Simulation summary

According to DFT (r2SCAN), orthorhombic NiCaSi3 (Cmmm, no. 65) has a volume of 16.7 Å³ per atom.

According to HSE06+D3, Zr2IClBr4 (Cm) has a lattice constant a of 7.239 Å, a lattice constant b of 12.03 Å, a lattice constant c of 6.287 Å, a density of 4.030 g/cm³ and a mean distance to the nearest neighbour of 2.668 Å.

According to DFT-PBEsol, tetragonal VTi4Ge3 (I4/mcm, no. 140) has a formation energy of -0.71 eV per atom.

According to DFT-PBEsol, monoclinic AlGaIn2O6 (Cm, no. 8) (+0.5% isotropic strain within the (010) plane) has a volume of 11.7 Å³ per atom.

According to PET-OMat-S (machine-learned potential), orthorhombic SnCd2GeAs4 (Ama2, no. 40) has a bulk modulus of 45 GPa.

At the DFT (r2SCAN) level, orthorhombic PtLa4O8 (Cmmm, no. 65) shows a calculated band gap of 2.24 eV.

In experiments on unstrained NbLa3O7 (phase not stated), the band gap is 3.9 eV (powder). According to hybrid DFT (HSE06), weberite-type NbLa3O7 (Pnma, no. 62) (-2.4% isotropic strain within the (100) plane) has a calculated band gap of 4.36 eV.

At the DD-r²SCANH level, trigonal ZnPbMg2S4 (P3m1, no. 156) (lattice fixed to that of Mg2HgZnS4) shows a calculated smallest direct gap of 2.922 eV.

According to hybrid DFT (HSE06), rhombohedral Pb3MnS2Te2 (R-3m, no. 166) has a largest spin moment on one atom of 4.576 μB.

At the PBEsol+DMFT level, tetragonal CuMn4Hf5 (P4/mmm, no. 123) (-1.2% [110] uniaxial strain) shows a largest lasting moment of a d shell in the paramagnet of 0.780 μB, a largest instantaneous moment of a d shell of 2.036 μB and a mass enhancement of the quasiparticles of 1.461.

According to TASK, rhombohedral Zr3O (R32, no. 155) has a calculated band gap of 0.00 eV.

According to HSE06+D3(BJ), cubic VS2 (Pa-3, no. 205) (remark: doubtful: it includes the strain energy of another functional's geometry) has an energy relative to the octahedral (1T) structure of -265.1 meV/atom.